Relaxed structures from a DFT study of these cases:
- HfCl4 adsorbed on a full inhibitor layer of CF3C2H4SH (bound by CF3C2H4SH → C3H4SF3* + ½ H2; 6.1 per nm²) on bare Cu(111)
- the reaction [C3H4F3S]* + HfCl4 → Cl* + [C3H4F3S]HfCl3 at a full inhibitor layer of CF3C2H4SH (bound by CF3C2H4SH → C3H4SF3* + ½ H2; 6.1 per nm²) on bare Cu(111)
- the reaction HfCl4 → HfCl3* + Cl* at a full inhibitor layer of CF3C2H4SH (bound by CF3C2H4SH → C3H4SF3* + ½ H2; 6.1 per nm²) on bare Cu(111)
- HfCl4 adsorbed on a full inhibitor layer of CF3C2H4SH (bound by CF3C2H4SH → C3H4SF3* + ½ H2; 6.1 per nm²), less one molecule per cell, on bare Cu(111)
- the reaction HfCl4 → HfCl3* + Cl* at a full inhibitor layer of CF3C2H4SH (bound by CF3C2H4SH → C3H4SF3* + ½ H2; 6.1 per nm²), less one molecule per cell, on bare Cu(111)
- the reaction [C3H4F3S]* + HfCl4 → Cl* + [C3H4F3S]HfCl3 at a full inhibitor layer of CF3C2H4SH (bound by CF3C2H4SH → C3H4SF3* + ½ H2; 6.1 per nm²), less one molecule per cell, on bare Cu(111)

They can include metastable forms and reference structures, such as a clean host or a free molecule. Learned potentials proposed many of the starting structures, and made any amorphous part.

A slab (C27Cl4Cu108F27H36HfS9), relaxed in r2SCAN+rVV10 with the first 54 atoms held:
212
Lattice="13.0813 0 0 -6.5407 11.3288 0 0 0 32.5" pbc="T T F"
Cu 2.907 0 6
Cu 7.267 0 6
Cu 11.628 0 6
Cu 0.727 1.259 6
Cu 5.087 1.259 6
Cu 9.448 1.259 6
Cu -1.454 2.518 6
Cu 2.907 2.518 6
Cu 7.267 2.518 6
Cu 0.727 3.776 6
Cu 5.087 3.776 6
Cu 9.448 3.776 6
Cu -1.454 5.035 6
Cu 2.907 5.035 6
Cu 7.267 5.035 6
Cu -3.634 6.294 6
Cu 0.727 6.294 6
Cu 5.087 6.294 6
Cu -1.454 7.553 6
Cu 2.907 7.553 6
Cu 7.267 7.553 6
Cu -3.634 8.811 6
Cu 0.727 8.811 6
Cu 5.087 8.811 6
Cu -5.814 10.07 6
Cu -1.453 10.07 6
Cu 2.907 10.07 6
Cu 1.454 0 8.056
Cu 5.814 0 8.056
Cu 10.174 0 8.056
Cu -0.727 1.259 8.056
Cu 3.634 1.259 8.056
Cu 7.994 1.259 8.056
Cu 1.454 2.518 8.056
Cu 5.814 2.518 8.056
Cu 10.174 2.518 8.056
Cu -0.727 3.776 8.056
Cu 3.634 3.776 8.056
Cu 7.994 3.776 8.056
Cu -2.907 5.035 8.056
Cu 1.454 5.035 8.056
Cu 5.814 5.035 8.056
Cu -0.727 6.294 8.056
Cu 3.634 6.294 8.056
Cu 7.994 6.294 8.056
Cu -2.907 7.553 8.056
Cu 1.454 7.553 8.056
Cu 5.814 7.553 8.056
Cu -5.087 8.811 8.056
Cu -0.727 8.811 8.056
Cu 3.634 8.811 8.056
Cu -2.907 10.07 8.056
Cu 1.454 10.07 8.056
Cu 5.814 10.07 8.056
Cu 2.175 1.235 10.095
Cu 6.535 1.236 10.095
Cu 10.895 1.236 10.095
Cu -0.017 2.502 10.134
Cu 4.343 2.502 10.134
Cu 8.705 2.503 10.134
Cu 2.172 3.768 10.093
Cu 6.533 3.768 10.093
Cu 10.893 3.769 10.094
Cu -0.006 5.012 10.095
Cu 4.355 5.012 10.093
Cu 8.715 5.013 10.096
Cu -2.197 6.279 10.136
Cu 2.163 6.279 10.133
Cu 6.523 6.278 10.135
Cu -0.008 7.545 10.095
Cu 4.353 7.545 10.093
Cu 8.713 7.544 10.094
Cu -2.186 8.788 10.096
Cu 2.174 8.789 10.095
Cu 6.535 8.788 10.095
Cu -4.377 10.054 10.135
Cu -0.017 10.055 10.135
Cu 4.343 10.055 10.135
Cu -2.188 11.32 10.094
Cu 2.172 11.321 10.094
Cu 6.533 11.32 10.093
Cu 2.911 0.037 12.145
Cu 7.271 0.039 12.144
Cu 11.632 0.04 12.144
Cu 0.731 1.2 12.144
Cu 5.091 1.2 12.145
Cu 9.452 1.202 12.146
Cu -1.447 2.51 12.15
Cu 2.912 2.507 12.149
Cu 7.275 2.509 12.147
Cu 0.73 3.816 12.143
Cu 5.091 3.815 12.142
Cu 9.452 3.816 12.145
Cu -1.45 4.978 12.147
Cu 2.912 4.975 12.141
Cu 7.27 4.978 12.146
Cu 0.735 6.285 12.15
Cu 5.09 6.285 12.149
Cu -1.45 7.591 12.147
Cu 2.912 7.594 12.141
Cu 7.27 7.59 12.145
Cu -3.631 8.753 12.147
Cu 0.73 8.753 12.146
Cu 5.091 8.754 12.145
Cu -3.628 6.285 12.151
Cu -5.808 10.061 12.15
Cu -1.447 10.061 12.151
Cu 2.913 10.063 12.151
S 1.397 2.511 13.908
S 5.765 2.51 13.905
S 10.124 2.51 13.909
S -0.771 6.286 13.911
S 3.563 6.284 13.905
S 7.941 6.284 13.911
S -2.955 10.058 13.911
S 1.399 10.061 13.911
S 5.759 10.061 13.909
H 3.146 1.639 15.319
H 7.51 1.631 15.314
H 11.867 1.631 15.322
H -1.222 3.406 15.317
H 3.135 3.414 15.31
H 7.5 3.406 15.312
H 0.966 5.411 15.331
H 5.313 5.399 15.308
H 9.681 5.398 15.324
H -3.401 7.172 15.319
H 0.957 7.185 15.324
H 5.312 7.174 15.3
H -1.218 9.17 15.326
H 3.141 9.176 15.32
H 7.5 9.174 15.319
H -5.582 10.949 15.314
H -1.218 10.944 15.321
H 3.137 10.95 15.318
C 2.508 2.523 15.391
C 6.873 2.515 15.389
C 11.231 2.516 15.396
C 0.329 6.295 15.402
C 4.681 6.287 15.382
C 9.049 6.285 15.397
C -1.85 10.058 15.399
C 2.507 10.062 15.396
C 6.867 10.061 15.393
H 0.984 1.648 16.645
C 1.632 2.523 16.629
C 5.998 2.511 16.628
C 10.356 2.517 16.635
C -0.547 6.296 16.641
C 3.81 6.293 16.624
C 8.173 6.29 16.636
H 3.166 7.172 16.645
C -2.726 10.063 16.638
C 1.634 10.063 16.636
C 5.993 10.066 16.633
H 5.358 1.631 16.651
H 9.713 1.638 16.659
H 0.991 3.403 16.654
H 5.35 3.387 16.651
H 9.711 3.394 16.656
H -1.193 5.419 16.663
H 3.164 5.416 16.652
H 7.526 5.414 16.66
H -1.19 7.175 16.664
H 7.531 7.17 16.655
H -3.369 9.184 16.665
H 0.991 9.185 16.663
H 5.348 9.19 16.658
H -3.372 10.94 16.654
H 0.988 10.941 16.657
H 5.35 10.945 16.652
C 2.403 2.505 17.925
C 6.778 2.512 17.92
C 11.137 2.518 17.927
C 0.235 6.291 17.932
C 4.593 6.293 17.912
C 8.95 6.29 17.93
C -1.948 10.072 17.932
C 2.416 10.067 17.927
C 6.774 10.069 17.924
F 3.221 1.432 18.007
F 7.598 1.441 18.014
F 11.948 1.44 18.025
F -1.133 3.595 18.026
F 7.579 3.595 18.029
F 1.047 5.213 18.021
F 5.394 5.207 18.01
F 9.762 5.213 18.03
F -3.321 7.367 18.033
F 1.046 7.368 18.036
F 5.412 7.362 18.011
F -1.138 8.994 18.039
F 3.227 8.989 18.027
F 7.585 8.992 18.025
F -5.495 11.146 18.02
F -1.136 11.149 18.026
F 3.229 11.144 18.022
F 3.21 3.586 18.057
F 1.589 2.481 18.977
F 5.972 2.496 18.98
F 10.334 2.517 18.989
F -0.566 6.283 18.995
F 3.788 6.3 18.973
F 8.144 6.288 18.99
F -2.753 10.079 18.992
F 1.615 10.07 18.99
F 5.972 10.072 18.986
Cl 3.889 1.675 21.348
Cl 1.994 4.923 21.347
Cl 5.77 4.939 21.358
Hf 3.884 3.849 22.103
Cl 3.88 3.846 24.402

A slab (C27Cl4Cu108F27H36HfS9), relaxed in r2SCAN+rVV10 with the first 54 atoms held:
212
Lattice="13.0813 0 0 -6.5407 11.3288 0 0 0 32.5" pbc="T T F"
Cu 2.907 0 6
Cu 7.267 0 6
Cu 11.628 0 6
Cu 0.727 1.259 6
Cu 5.087 1.259 6
Cu 9.448 1.259 6
Cu -1.454 2.518 6
Cu 2.907 2.518 6
Cu 7.267 2.518 6
Cu 0.727 3.776 6
Cu 5.087 3.776 6
Cu 9.448 3.776 6
Cu -1.454 5.035 6
Cu 2.907 5.035 6
Cu 7.267 5.035 6
Cu -3.634 6.294 6
Cu 0.727 6.294 6
Cu 5.087 6.294 6
Cu -1.454 7.553 6
Cu 2.907 7.553 6
Cu 7.267 7.553 6
Cu -3.634 8.811 6
Cu 0.727 8.811 6
Cu 5.087 8.811 6
Cu -5.814 10.07 6
Cu -1.453 10.07 6
Cu 2.907 10.07 6
Cu 1.454 0 8.056
Cu 5.814 0 8.056
Cu 10.174 0 8.056
Cu -0.727 1.259 8.056
Cu 3.634 1.259 8.056
Cu 7.994 1.259 8.056
Cu 1.454 2.518 8.056
Cu 5.814 2.518 8.056
Cu 10.174 2.518 8.056
Cu -0.727 3.776 8.056
Cu 3.634 3.776 8.056
Cu 7.994 3.776 8.056
Cu -2.907 5.035 8.056
Cu 1.454 5.035 8.056
Cu 5.814 5.035 8.056
Cu -0.727 6.294 8.056
Cu 3.634 6.294 8.056
Cu 7.994 6.294 8.056
Cu -2.907 7.553 8.056
Cu 1.454 7.553 8.056
Cu 5.814 7.553 8.056
Cu -5.087 8.811 8.056
Cu -0.727 8.811 8.056
Cu 3.634 8.811 8.056
Cu -2.907 10.07 8.056
Cu 1.454 10.07 8.056
Cu 5.814 10.07 8.056
Cu 2.179 1.239 10.092
Cu 6.539 1.24 10.093
Cu 10.9 1.24 10.093
Cu -0.013 2.507 10.131
Cu 4.347 2.507 10.131
Cu 8.708 2.507 10.132
Cu 2.177 3.772 10.09
Cu 6.538 3.773 10.091
Cu 10.899 3.773 10.091
Cu -0.001 5.016 10.092
Cu 4.36 5.016 10.089
Cu 8.72 5.016 10.092
Cu -2.192 6.283 10.131
Cu 2.167 6.283 10.129
Cu 6.529 6.283 10.129
Cu 8.719 7.55 10.091
Cu -0.002 7.55 10.091
Cu 4.358 7.551 10.088
Cu -2.181 8.793 10.092
Cu 2.178 8.794 10.091
Cu 6.54 8.793 10.092
Cu -4.373 10.059 10.131
Cu -0.013 10.06 10.132
Cu 4.347 10.06 10.131
Cu -2.183 11.326 10.091
Cu 2.177 11.327 10.091
Cu 6.538 11.326 10.091
Cu 2.915 0.039 12.141
Cu 7.275 0.04 12.142
Cu 11.636 0.039 12.141
Cu 0.734 1.2 12.14
Cu 5.095 1.201 12.141
Cu 9.455 1.202 12.142
Cu -1.444 2.51 12.146
Cu 2.916 2.508 12.145
Cu 7.277 2.51 12.146
Cu 0.734 3.815 12.14
Cu 5.096 3.816 12.14
Cu 9.456 3.816 12.141
Cu -1.445 4.978 12.141
Cu 2.915 4.975 12.134
Cu 7.276 4.978 12.14
Cu -3.622 6.286 12.144
Cu 0.738 6.286 12.144
Cu 5.098 6.286 12.137
Cu -1.445 7.592 12.14
Cu 2.916 7.594 12.135
Cu 7.276 7.592 12.14
Cu -3.626 8.754 12.141
Cu 0.735 8.754 12.141
Cu 5.096 8.754 12.14
Cu -5.804 10.061 12.145
Cu -1.443 10.062 12.146
Cu 2.917 10.063 12.146
S 1.401 2.504 13.903
S 5.764 2.507 13.905
S 10.125 2.506 13.905
S -0.772 6.281 13.904
S 3.582 6.28 13.89
S 7.951 6.282 13.902
S -2.955 10.059 13.905
S 1.406 10.06 13.905
S 5.767 10.059 13.905
H 3.137 1.596 15.306
H 7.503 1.607 15.309
H 11.863 1.604 15.308
H -1.208 3.378 15.314
H 3.152 3.37 15.311
H 7.511 3.381 15.313
H 0.964 5.375 15.306
H 5.331 5.375 15.279
H 9.69 5.382 15.306
H 0.977 7.15 15.312
H 5.34 7.15 15.287
H -3.384 7.157 15.312
H -1.214 9.165 15.309
H 3.15 9.168 15.308
H 7.507 9.167 15.311
H -5.57 10.941 15.312
H -1.212 10.94 15.314
H 3.148 10.942 15.315
C 2.513 2.489 15.386
C 6.875 2.497 15.389
C 11.236 2.494 15.389
C 0.339 6.267 15.387
C 4.704 6.265 15.362
C 9.062 6.272 15.386
C -1.845 10.053 15.389
C 2.517 10.054 15.39
C 6.877 10.055 15.389
C 1.642 2.493 16.629
C 6.003 2.498 16.63
C 10.365 2.495 16.631
H 3.19 5.386 16.63
H 7.544 5.394 16.65
C -0.531 6.27 16.63
C 3.832 6.265 16.602
C 8.189 6.272 16.627
H 3.186 7.142 16.623
H 5.355 9.182 16.649
C 1.646 10.048 16.632
C -2.716 10.051 16.631
C 6.005 10.056 16.63
H 0.999 1.615 16.659
H 5.358 1.621 16.655
H 9.721 1.617 16.657
H 0.998 3.371 16.65
H 5.36 3.377 16.653
H 9.722 3.373 16.655
H -1.176 5.393 16.658
H -1.173 7.15 16.653
H 7.546 7.151 16.65
H -3.36 9.173 16.655
H 1.002 9.17 16.652
H -3.36 10.929 16.657
H 1.002 10.926 16.66
H 5.365 10.938 16.656
C 2.429 2.503 17.917
C 6.786 2.499 17.92
C 11.15 2.497 17.921
C 0.256 6.276 17.918
C 4.613 6.279 17.889
C 8.971 6.272 17.918
C -1.931 10.05 17.92
C 2.429 10.044 17.922
C 6.785 10.048 17.922
F 3.241 1.427 18.023
F 7.6 1.423 18.019
F 11.961 1.42 18.021
F -1.119 3.574 18.016
F 3.242 3.582 18
F 7.597 3.578 18.017
F 1.069 5.199 18.021
F 5.41 5.202 18.027
F 9.783 5.195 18.017
F -3.299 7.35 18.016
F 1.069 7.353 18.004
F 5.419 7.353 17.984
F -1.118 8.973 18.015
F 3.242 8.966 18.016
F 7.594 8.968 18.017
F -5.481 11.123 18.026
F -1.12 11.128 18.018
F 3.242 11.121 18.022
F 3.782 6.302 18.945
F 1.632 2.514 18.982
F 5.987 2.5 18.984
F 10.351 2.5 18.985
F -0.54 6.283 18.984
F 8.169 6.273 18.98
F -2.729 10.048 18.985
F 1.631 10.04 18.985
F 5.983 10.046 18.983
Cl 3.905 4 21.282
Cl 5.861 7.268 21.291
Cl 2.038 7.329 21.353
Hf 3.943 6.194 21.991
Cl 3.98 6.167 24.287

A slab (C27Cu108F27H36S9), relaxed in r2SCAN+rVV10 with the first 54 atoms held:
207
Lattice="13.0813 0 0 -6.5407 11.3288 0 0 0 27.5" pbc="T T F"
Cu 2.907 0 6
Cu 7.267 0 6
Cu 11.628 0 6
Cu 0.727 1.259 6
Cu 5.087 1.259 6
Cu 9.448 1.259 6
Cu -1.454 2.518 6
Cu 2.907 2.518 6
Cu 7.267 2.518 6
Cu 0.727 3.776 6
Cu 5.087 3.776 6
Cu 9.448 3.776 6
Cu -1.454 5.035 6
Cu 2.907 5.035 6
Cu 7.267 5.035 6
Cu -3.634 6.294 6
Cu 0.727 6.294 6
Cu 5.087 6.294 6
Cu -1.454 7.553 6
Cu 2.907 7.553 6
Cu 7.267 7.553 6
Cu -3.634 8.811 6
Cu 0.727 8.811 6
Cu 5.087 8.811 6
Cu -5.814 10.07 6
Cu -1.453 10.07 6
Cu 2.907 10.07 6
Cu 1.454 0 8.055
Cu 5.814 0 8.055
Cu 10.174 0 8.055
Cu -0.727 1.259 8.055
Cu 3.634 1.259 8.055
Cu 7.994 1.259 8.055
Cu 1.454 2.518 8.055
Cu 5.814 2.518 8.055
Cu 10.174 2.518 8.055
Cu -0.727 3.776 8.055
Cu 3.634 3.776 8.055
Cu 7.994 3.776 8.055
Cu -2.907 5.035 8.055
Cu 1.454 5.035 8.055
Cu 5.814 5.035 8.055
Cu -0.727 6.294 8.055
Cu 3.634 6.294 8.055
Cu 7.994 6.294 8.055
Cu -2.907 7.553 8.055
Cu 1.454 7.553 8.055
Cu 5.814 7.553 8.055
Cu -5.087 8.811 8.055
Cu -0.727 8.811 8.055
Cu 3.634 8.811 8.055
Cu -2.907 10.07 8.055
Cu 1.454 10.07 8.055
Cu 5.814 10.07 8.055
Cu 2.179 1.24 10.092
Cu 6.54 1.24 10.092
Cu 10.9 1.241 10.092
Cu -0.013 2.508 10.131
Cu 4.348 2.508 10.131
Cu 8.708 2.508 10.131
Cu 2.177 3.774 10.091
Cu 6.538 3.774 10.091
Cu 10.898 3.774 10.091
Cu -0.001 5.017 10.092
Cu 4.359 5.017 10.092
Cu 8.72 5.017 10.092
Cu -2.193 6.285 10.131
Cu 2.167 6.284 10.131
Cu 6.528 6.284 10.131
Cu -0.003 7.55 10.091
Cu 4.358 7.55 10.091
Cu 8.718 7.55 10.09
Cu -2.181 8.793 10.092
Cu 2.179 8.793 10.092
Cu 6.54 8.793 10.092
Cu -4.373 10.061 10.131
Cu -0.013 10.061 10.131
Cu 4.348 10.061 10.131
Cu -2.183 11.327 10.091
Cu 2.177 11.326 10.09
Cu 6.538 11.327 10.091
Cu 2.915 0.042 12.143
Cu 7.276 0.042 12.143
Cu 11.635 0.042 12.143
Cu 0.734 1.204 12.138
Cu 5.095 1.203 12.138
Cu 9.455 1.203 12.137
Cu -1.444 2.511 12.145
Cu 2.917 2.511 12.145
Cu 7.277 2.511 12.145
Cu 0.735 3.818 12.143
Cu 5.095 3.818 12.143
Cu 9.456 3.818 12.143
Cu -1.446 4.98 12.137
Cu 2.915 4.979 12.137
Cu 7.275 4.979 12.138
Cu -3.624 6.287 12.144
Cu 0.737 6.287 12.144
Cu 5.097 6.288 12.145
Cu -1.445 7.594 12.143
Cu 2.915 7.594 12.143
Cu 7.275 7.595 12.143
Cu -3.626 8.756 12.137
Cu 0.735 8.756 12.137
Cu 5.095 8.756 12.138
Cu -5.804 10.064 12.145
Cu -1.444 10.064 12.145
Cu 2.916 10.064 12.145
S 1.405 2.513 13.903
S 5.764 2.513 13.903
S 10.126 2.513 13.903
S -0.776 6.29 13.903
S 3.585 6.29 13.903
S 7.944 6.289 13.903
S -2.956 10.066 13.903
S 1.403 10.066 13.904
S 5.765 10.066 13.903
H 3.154 1.656 15.32
H 7.513 1.654 15.32
H 11.881 1.666 15.319
H -1.223 3.44 15.295
H 3.143 3.43 15.296
H 7.505 3.428 15.295
H 0.977 5.439 15.32
H 5.339 5.44 15.319
H 9.696 5.434 15.318
H -3.399 7.208 15.294
H 0.959 7.213 15.295
H 5.319 7.214 15.296
H -1.202 9.218 15.32
H 3.156 9.212 15.319
H 7.516 9.21 15.319
H -5.578 10.984 15.294
H -1.223 10.992 15.296
H 3.141 10.986 15.295
C 2.517 2.54 15.386
C 6.877 2.539 15.385
C 11.238 2.546 15.385
C 0.336 6.321 15.385
C 4.697 6.321 15.385
C 9.058 6.317 15.384
C -1.844 10.098 15.386
C 2.516 10.095 15.385
C 6.878 10.094 15.385
C 1.645 2.551 16.628
C 6.006 2.551 16.628
C 10.367 2.551 16.627
H 1.005 3.431 16.647
H 5.367 3.433 16.647
H 9.722 3.428 16.649
C -0.535 6.329 16.627
C 3.826 6.326 16.627
C 8.187 6.327 16.627
H -1.177 7.208 16.648
H 3.182 7.203 16.648
H 7.545 7.206 16.646
C -2.716 10.104 16.627
C 1.646 10.103 16.628
C 6.007 10.104 16.627
H -3.36 10.982 16.648
H 1.003 10.982 16.648
H 5.366 10.984 16.646
H 0.999 1.675 16.657
H 5.358 1.677 16.658
H 9.724 1.672 16.655
H 3.183 5.448 16.655
H -1.18 5.452 16.655
H 7.541 5.451 16.655
H -3.36 9.226 16.655
H 1 9.227 16.656
H 5.36 9.228 16.656
C 2.429 2.554 17.917
C 6.791 2.554 17.916
C 11.151 2.554 17.916
C 0.249 6.331 17.916
C 4.61 6.33 17.916
C 8.97 6.33 17.916
C -1.932 10.107 17.916
C 2.43 10.106 17.916
C 6.79 10.107 17.916
F 3.239 1.475 18.019
F 7.601 1.476 18.017
F 11.963 1.477 18.017
F -1.117 3.631 18.011
F 3.244 3.63 18.012
F 7.606 3.63 18.01
F 1.061 5.253 18.015
F 5.423 5.253 18.017
F 9.782 5.253 18.016
F -3.297 7.407 18.01
F 1.062 7.407 18.012
F 5.423 7.407 18.011
F -1.12 9.029 18.016
F 3.241 9.028 18.017
F 7.6 9.028 18.017
F -5.476 11.182 18.01
F -1.119 11.184 18.012
F 3.245 11.182 18.01
F 1.63 2.559 18.981
F 5.993 2.56 18.981
F 10.353 2.558 18.981
F -0.549 6.333 18.981
F 3.812 6.333 18.981
F 8.172 6.334 18.981
F -2.731 10.109 18.981
F 1.632 10.111 18.981
F 5.991 10.111 18.981

A slab (C27Cl4Cu108F27H36HfS9), relaxed in r2SCAN+rVV10 with the first 54 atoms held:
212
Lattice="13.0813 0 0 -6.5407 11.3288 0 0 0 32.5" pbc="T T F"
Cu 2.907 0 6
Cu 7.267 0 6
Cu 11.628 0 6
Cu 0.727 1.259 6
Cu 5.087 1.259 6
Cu 9.448 1.259 6
Cu -1.454 2.518 6
Cu 2.907 2.518 6
Cu 7.267 2.518 6
Cu 0.727 3.776 6
Cu 5.087 3.776 6
Cu 9.448 3.776 6
Cu -1.454 5.035 6
Cu 2.907 5.035 6
Cu 7.267 5.035 6
Cu -3.634 6.294 6
Cu 0.727 6.294 6
Cu 5.087 6.294 6
Cu -1.454 7.553 6
Cu 2.907 7.553 6
Cu 7.267 7.553 6
Cu -3.634 8.811 6
Cu 0.727 8.811 6
Cu 5.087 8.811 6
Cu -5.814 10.07 6
Cu -1.453 10.07 6
Cu 2.907 10.07 6
Cu 1.454 0 8.056
Cu 5.814 0 8.056
Cu 10.174 0 8.056
Cu -0.727 1.259 8.056
Cu 3.634 1.259 8.056
Cu 7.994 1.259 8.056
Cu 1.454 2.518 8.056
Cu 5.814 2.518 8.056
Cu 10.174 2.518 8.056
Cu -0.727 3.776 8.056
Cu 3.634 3.776 8.056
Cu 7.994 3.776 8.056
Cu -2.907 5.035 8.056
Cu 1.454 5.035 8.056
Cu 5.814 5.035 8.056
Cu -0.727 6.294 8.056
Cu 3.634 6.294 8.056
Cu 7.994 6.294 8.056
Cu -2.907 7.553 8.056
Cu 1.454 7.553 8.056
Cu 5.814 7.553 8.056
Cu -5.087 8.811 8.056
Cu -0.727 8.811 8.056
Cu 3.634 8.811 8.056
Cu -2.907 10.07 8.056
Cu 1.454 10.07 8.056
Cu 5.814 10.07 8.056
Cu 2.17 1.232 10.087
Cu 6.53 1.236 10.091
Cu 10.909 1.244 10.112
Cu 4.33 2.5 10.13
Cu 8.702 2.49 10.089
Cu -2.166 3.776 10.07
Cu 2.138 3.779 10.114
Cu 6.522 3.756 10.069
Cu -0.025 5.027 10.094
Cu 4.355 5.008 10.092
Cu 8.715 5.04 10.057
Cu -2.192 6.257 10.141
Cu 2.193 6.289 10.092
Cu 6.519 6.285 10.113
Cu 4.362 7.549 10.076
Cu 8.727 7.535 10.112
Cu -0.009 7.551 10.086
Cu -2.171 8.758 10.108
Cu 2.178 8.796 10.097
Cu 6.558 8.783 10.105
Cu -4.364 10.046 10.139
Cu -0.012 10.059 10.127
Cu 4.352 10.067 10.13
Cu -2.186 11.31 10.091
Cu 2.18 11.322 10.095
Cu 6.543 11.317 10.102
Cu -0.015 2.526 10.16
Cu 9.419 3.81 11.979
Cu 7.258 0.036 12.138
Cu 2.9 0.05 12.137
Cu 0.706 1.238 12.14
Cu 5.077 1.195 12.133
Cu 9.441 1.23 12.136
Cu 2.887 2.529 12.123
Cu 7.265 2.512 12.131
Cu 11.593 2.54 12.143
Cu 5.092 3.803 12.144
Cu 2.921 4.981 12.124
Cu 7.257 4.989 12.072
Cu 0.829 6.343 12.063
Cu 5.095 6.282 12.145
Cu 2.946 7.62 12.135
Cu -3.587 8.708 12.148
Cu 0.721 8.768 12.148
Cu 5.108 8.764 12.098
Cu -1.45 10.017 12.141
Cu 11.638 0.019 12.173
Cu 0.603 3.922 12.242
Cu -3.614 6.258 12.167
Cu -1.404 7.444 12.19
Cu 7.28 7.528 12.176
Cu -5.778 10.038 12.167
Cu 2.924 10.084 12.157
S -0.612 5.595 13.571
S 1.499 2.499 13.924
S 5.816 2.51 13.919
S 10.086 2.542 13.933
S 3.577 6.317 13.917
S -2.983 10.102 13.897
S 1.434 10.072 13.926
S 5.854 10.126 13.961
S 7.994 6.395 14.094
Cu 9.404 4.669 14.224
H 1.283 5.395 15.028
H 11.579 1.178 15.165
H 3.333 3.393 15.216
C 0.22 5.544 15.219
H -1.257 11.198 15.187
H 3.284 1.625 15.295
H 7.536 3.474 15.309
H -1.167 9.435 15.329
C -1.843 10.29 15.343
H 0.365 0.454 15.357
H 7.547 1.701 15.384
C 11.159 2.154 15.397
C 2.679 2.531 15.361
C 6.906 2.585 15.413
H -1.127 2.893 15.394
H 5.387 5.633 15.368
C 4.654 6.441 15.421
H 5.175 7.399 15.353
H 7.947 8.373 15.422
H 3.191 10.857 15.376
H 3.017 9.098 15.465
C 2.47 10.044 15.468
H -5.351 10.241 15.482
C 6.747 10.71 15.474
C 8.4 7.402 15.6
H -3.6 7.496 15.625
H -0.198 4.653 15.679
H 0.723 7.529 15.893
H -1.002 7.153 16.034
Cl -2.71 5.154 16.148
C 0.003 6.743 16.137
C 1.843 2.619 16.62
H 9.553 2.91 16.605
H 1.248 3.526 16.591
H 5.416 3.546 16.638
H 3.209 5.389 16.612
C 3.746 6.335 16.634
H 3.006 7.135 16.623
H 5.563 9.318 16.628
H -3.389 9.491 16.594
H 0.747 9.454 16.624
C -2.704 10.333 16.591
H -3.306 11.239 16.625
H 1.15 1.785 16.673
H 5.372 1.792 16.716
C 10.339 2.165 16.684
C 6.037 2.651 16.655
H 7.786 5.65 16.72
C 1.542 10.197 16.663
C 5.913 10.35 16.693
H 1.056 11.17 16.654
C 7.826 6.728 16.848
H 5.025 10.976 16.774
H 9.87 1.205 16.87
H 6.812 7.076 17.012
C 0.201 6.403 17.605
F -0.795 3.127 17.713
F 0.978 5.348 17.826
C 11.127 2.521 17.924
C 2.579 2.642 17.933
C 6.817 2.698 17.943
F -1.22 9.093 17.936
C -1.925 10.25 17.874
F 3.441 3.678 18.018
F 7.623 3.787 17.995
C 4.436 6.41 17.973
F -5.334 9.649 17.986
C 2.192 10.031 18.014
C 6.661 10.457 17.992
F -1.022 11.246 17.996
F 3.311 1.531 18.146
F 7.643 1.634 18.09
F 5.376 5.449 18.123
F 5.085 7.587 18.148
F -3.516 7.822 18.088
F 2.861 8.864 18.105
F 0.591 0.371 18.227
F -1.046 6.051 18.234
C 8.545 6.99 18.154
F 0.656 7.4 18.338
F 3.104 10.993 18.28
F 10.38 3.485 18.714
F 9.173 5.766 18.674
F 11.326 1.531 18.77
F 6.029 2.736 19.018
F 1.731 2.759 18.962
F 3.57 6.287 18.981
F 1.299 10.06 19.006
F 5.91 10.111 19.04
F -2.707 10.292 18.955
F 7.757 7.327 19.152
Hf -2.269 5.251 20.085
Cl -0.322 4.265 20.792
Cl -2.113 7.384 20.911
Cl 9.262 4.334 21.5
